Computed values

[DFT (r2SCAN)] trigonal Li-Y-Rh compound Li₃Y₂Rh₄ in P3̄m1: average volume per atom = 16.4 Å3/atom
[DFT (r2SCAN)] Sc2AlC in P63/mmc, no spin: average volume per atom = 17.6 Å3/atom